Simulation summary

elemental silicon, Sb on a lattice site complexed with interstitial C (Sb(Si)–C(i)), charge +2, spin 1/2, about Cs symmetry, nucleus: Sb with 4 Si at 2.57 to 2.68 Å, part of the defect, 3.86 Å from the atom with the most spin by DD-PBE0 on HSE06 geometries -> ¹²¹Sb NQCC -46.3 MHz, Voronoi spin population of the atom 0.000 electrons